diamond (carbon), N substitutional, charge state q = 0, spin S = 1/2; hybrid DFT (HSE06) (remark: from a small supercell, whose images affect the defect strongly); shortest N–C distance around N (×3) 1.46 Å; N–C stretching force constant for the 3 nearest C neighbors 17.1 eV/Å²; 4th shortest N–C interatomic distance 2.01 Å; k_stretch(N–C) for the 4th nearest C 8.4 eV/Å²